Calculations on Li2SnN2 (space group P-3m1) (+1% strain applied along the [0001] axis) with PBEsol yield a lattice parameter a of 3.253 Å, a c of 5.495 Å, a mass per unit volume of 5.296 g/cm3, a mean nearest-neighbor separation of 2.094 Å, a minimum first-shell distance around N of 2.055 Å and a maximum distance from N to its first-shell neighbors of 2.250 Å. Calculations on MnFeNi2 (space group C2/m) with MEAM (force field) (remark: not the ground state) yield a lowest zone-center optical phonon frequency (negative if imaginary) of 134.7 cm⁻¹.